crystal & symmetry & case & expt. & functional & remark & calculated band gap [eV] \\
\hline
GeScInSe4 & I-4m2, no. 119 & +2% biaxial strain in the (001) plane & - & LDA & - & 0.0 \\
As2Se3 & - & 2D form & - & HSE06@PBE & - & 2.1 \\
AgLaOTe & P3m1, no. 156 & - & - & HSEsol & - & 0.3 \\
Zr2LaKO6 & I-42m, no. 121 & +0.8% biaxial strain in the (001) plane & - & revTPSS & - & 3.7 \\
Heusler SnFe2Ti & Fm-3m, no. 225 & - & - & rSCAN & - & 0.4 \\
SiC & Pmma, no. 51 & at 2 GPa & SiC (phase not stated) at ambient pressure: band gap 2.3 eV (298 K, one of two polymorphs) & GFN1-xTB (tight binding) & doubtful: it relaxed to a cell whose proportions differ from the given one's by over 8% & 0.0 \\
Al2GaInP4 & Cm, no. 8 & -4.5% biaxial strain in the (001) plane, other dimensions held & - & PBE & - & 1.0 \\
NiTiSi2 & P4/mmm, no. 123 & +3% biaxial strain in the (001) plane & - & LDA & - & 0.0 \\
SnSiO4 & I41md & +2.4% biaxial strain in the (001) plane & - & HSE06@PBE & - & 4.2 \\
Zn3CdS3Se & R3m, no. 160 & +1% biaxial strain in the (0001) plane & - & PBEsol & - & 1.3 \\
RbInSn2O6 & I-42m & at 4 GPa & - & AM05 & - & 0.0 \\
AlTlPAs & Pmn21, no. 31 & - & - & PBEsol & - & 0.0 \\
K2HI & P4/mmm, no. 123 & at 1 GPa & - & r²SCAN & - & 3.1 \\
SrPbPI & Pmm2 & on the lattice of BaPbPI & - & vdW-DF-cx & doubtful: the gap is so narrow that the bands may be crossed or inverted & 0.1 \\
BiSb3Se2Te4 & - & sheet & - & HSE06 & - & 1.0 \\
YLa3O6 & P3m1, no. 156 & +1% biaxial strain in the (0001) plane, other dimensions held & - & HSEsol & - & 5.3 \\
wurtzite ZnO & P63mc, no. 186 & +3% uniaxial strain along [0001] & unstrained ZnO (P63mc): band gap 3.2 eV (300 K) & LDA & - & 0.9 \\
theta-Al2O3 & C2/m & +1.6% uniaxial strain along [010], other dimensions held & unstrained Al2O3 (θ, C2/m): band gap 7.4 eV & HSE06@PBE & - & 6.6 \\
Ga2In3Sb5 & R3m, no. 160 & -1% biaxial strain in the (0001) plane & - & LDA & - & 0.0 \\
ZnCd2Cl6 & C2/m, no. 12 & +1.6% biaxial strain in the (010) plane & - & HSE06@PBE & - & 4.9 \\
BiPtLa & F-43m, no. 216 & on the lattice of DyPtBi & - & r²SCAN & - & 0.0 \\
Sn2Si3 & Cm, no. 8 & -1% biaxial strain in the (001) plane & - & PBE0@PBE & doubtful: the step to a band edge, which was taken from another method's bands, may not hold here & 1.3 \\
low quartz (SiO2) & - & +1% biaxial strain in the (0001) plane & unstrained SiO2 (quartz, P3121): band gap 9.0 eV (approximate) & HSE06@PBE & - & 7.6 \\
BaPb & Cmcm & +1.6% biaxial strain in the (001) plane & - & PBEsol & - & 0.0 \\
Cu2AlCo & P4mm, no. 99 & on the lattice of CoNiCu2 & - & PBE & - & 0.0 \\
InScNP & P3m1 & - & - & PBEsol & - & 0.7 \\
Ni2Pd2SiGe3 & Pm, no. 6 & - & - & LDA (VWN) & - & 0.0 \\
TiAlPbLaO6 & P42/mmc, no. 131 & - & - & HSE06 & - & 3.4 \\
CsCl-type RhFe & - & -4.5% biaxial strain in the (001) plane & - & PBEsol & - & 0.0 \\
AgLi3 & Fm-3m, no. 225 & +2.4% biaxial strain in the (001) plane & - & PBE+D3(BJ) & - & 0.0 \\
Al6PAs3Sb2 & P3m1 & -0.8% biaxial strain in the (10-10) plane & - & HSE06@PBE & - & 1.0 \\
PbF2 & Fm-3m, no. 225 & +2.4% biaxial strain in the (001) plane, other dimensions held & unstrained PbF2 (CaF2 type, Fm-3m): band gap 5.0 eV (approximate) & GW (G0W0@PBE) & - & 6.1 \\